| Formula | Space group | Case | Theory | Remark | Result |
|---|---|---|---|---|---|
| Si3Ge (P-4m2) with a substitutional Zn concentration of 7.5×10²⁰/cm³ (2.08% of Si lattice sites) | - | ordered (non-random) alloy, ordered array of neutral dopants, site adjacent to 2 Si and 2 Ge atoms, undoped-host r2SCAN cell, site point group C2v, SOC off | TASK on r²SCAN geometries | not checked against measurements; another form is close in energy, and other methods may prefer it; one dopant per cell can't show mixed charge states | no. of itinerant holes per dopant atom 2 |
| short-circuited Pt/o-Hf0.5Zr0.5O2/Pt heterostructure (polar Pca2_1 phase, all layers (111)-oriented) | - | single-domain ordered-alloy film of 8 cation layers, abrupt interfaces, fcc-Pt coherently strained to the film, cubic fluorite as the polarization reference | r²SCAN+rVV10 | not checked against measurements; an electrode reconstructed | film-center-to-bulk ratio of out-of-plane polarization 100 % |
| Al3Pd2 | P-3m1, #164 | D5₁₃ structure, uniaxial tension along [10-10], all other stress components relaxed | RPBE | - | true axial stress σt under 1% tensile strain 1.53 GPa; true axial stress σt under 2.5% tensile strain 3.56 GPa; true axial stress σt under 5% tensile strain 6.39 GPa; true axial stress σt under 7.5% tensile strain 8.68 GPa; true axial stress σt under 10% tensile strain 10.3 GPa; true axial stress σt under 12.5% tensile strain 11.5 GPa |
| Nb4N3 | I4/mmm | interstitial Pt | r²SCAN | not checked against measurements | heat of solution of Pt from bulk platinum 3.89 eV |
| pristine (010) facet of Pnma NiSi (smallest lattice constant b) | - | C atom (bonded to H and 2 C, and to Si of the surface; one of 2 alike) of intact adsorbed CoCp(CO)2, coverage = 0.89/nm2 | RPBE ΔSCF on r²SCAN+rVV10 geometries | not checked against measurements; the thin slab distorts; the surface is metastable, as it has a lower form; partly dissociated, with a bond stretched by over 18% | core-level C 1s binding-energy shift (relative to C bonded to H, 2 C and Co in gaseous CoCp(CO)2, after adding the adsorbate-free surface's work function) -2.40 eV |
| CoH(PF3)4 adsorbed on the CH3-precovered (5.1 nm⁻²), Co/Si-terminated CoSi(100) surface | - | supercell area of 1.56 nm² | RPBE//rev-vdW-DF2 | the same calculation in rev-vdW-DF2 missed its lab check on clean surfaces; it may split as it lands | energy of adsorption (negative = exothermic) 0.24 eV; ΔE_ads relative to the clean surface (positive = weaker adsorption) -0.34 eV |
| adsorbate-free MgO(100) | - | ordered monolayer of the alcohol C10H5F17O (R-OH → RO* + H*, R = 1H,1H,2H,2H-perfluorodecyl, H* on a surface anion), grafting density 3.25 molecules/nm², 2 per simulation cell | r²SCAN+rVV10 on rev-vdW-DF2 geometries | this kind of calculation missed its lab check; such changes were mostly too negative; protons moved, so the layer isn't quite the equation's product | work function shift relative to the uncoated surface, from the vacuum potential step in the absence of band bending 1.04 eV |
| β-Si3N4(0001) with 6.0 NH2 and 6.0 NH per nm² | - | band of the bend of NH bonded to two Si (3 modes per cell) at the reacting site before the step N-H* + HfCl4 → N-HfCl3* + HCl, 1.5 nm² cell | GGA-PBEsol | not checked against measurements | infrared band strength per cell for out-of-plane polarisation 28 km/mol |
| a shorted capacitor of polar (Pca21) Hf0.5Zr0.5O2 (001) between V(110) electrodes | - | 8 cation planes thick, ordered alloy, bcc V strained to fit the film, abrupt single-domain model, polarization counted from cubic fluorite, polarized from bottom to top, with one O moved from the film's outermost layer into the electrode at the top interface, one per 79 Å², neutral cell | RPBE on r²SCAN+rVV10 geometries | the same calculation in r2SCAN+rVV10 missed its lab check | ΔE for O transfer (film → electrode) 0.60 eV |
| CF2 on clean anatase TiO2(001) | - | undissociated, 0.78 molecules/nm² | r²SCAN+rVV10 | the real surface's reconstruction is left out; the surface is metastable, as it has a lower form; at best metastable, as a reacted form is lower in r2SCAN+rVV10; a bond of the surface opens | deformation energy of the surface 1.23 eV; adsorbate distortion energy 0.26 eV; interaction energy of the deformed adsorbate and surface -4.43 eV; non-local van der Waals contribution to the adsorption energy -0.16 eV; ZPE change on adsorption 0.10 eV; highest adsorbate harmonic frequency 1085 1/cm |
| hydroxylated m-HfO2(-111) with terminal and bridging OH coverages of 2.3 and 2.3 nm⁻² | - | Cl atom (in AlClHO; bonded to Al) of the adsorbed product of the step O-AlMeCl* + H2O → O-AlCl(OH)* + CH4 (earlier: AlMe2Cl monomer binds at O-H and loses Me as CH4), coverage = 0.76/nm2 | r²SCAN+rVV10 | the product may have lower forms | r(Cl-Al) 2.10 Å; perpendicular height above the outermost heavy atom of the adsorbate-free substrate 2.5 Å |
| reaction MoO2(acac)2* → MoO(acac)2* + O* on Mo(110) precovered with 9.1 NH per nm² | - | 1.75 nm² cell, acac: acetylacetonate | rev-vdW-DF2 | this method missed its lab check on clean surfaces' barriers; the layer rearranges into a higher form than its reference, and a lower one may exist; the layer has a lower arrangement that the search missed; the barrier may be too high, as the path starts above the reactants' lowest state | intrinsic activation energy of the surface step, from the adsorbed reactant 2.36 eV |